Calculated properties

Li1 Nb1 O2 (P6<sub>3</sub>/mmc), ε_[11-20] = -3%, uniaxial / PET-OMat-S+D3(BJ) (machine-learned potential) / energy relative to the unstrained structure: 10.93 meV atom⁻¹ / uniaxial stress (tension positive): -12.24 GPa
CdZn4SeTe4 (R3m) / r²SCAN+D4 / formation energy: -0.57 eV atom⁻¹